First-principles data

RPBE run on N diffusion along the Σ13 (320)[001] symmetric tilt grain boundary in fcc Cu (remark: the same calculation in r2SCAN missed its lab check) finished: activation energy Q for diffusion parallel to [001], incl. any defect formation = 0.53 eV, activation energy Q for diffusion parallel to [2-30], incl. any defect formation = 1.13 eV, activation energy in the easiest direction minus the bulk value = -0.33 eV, Qgb − Qv + E_seg (minimum over directions, E_seg < 0 for segregation) = -0.92 eV
r²SCAN run on B diffusion along the Σ17 (530)[001] symmetric tilt grain boundary in bcc Mo (remark: this method missed its lab check) finished: activation energy Q for diffusion parallel to [001], incl. any defect formation = 2.58 eV, activation energy Q for diffusion parallel to [3-50], incl. any defect formation = 2.70 eV, activation energy in the easiest direction minus the bulk value = 1.29 eV, Qgb − Qv + E_seg (minimum over directions, E_seg < 0 for segregation) = -1.94 eV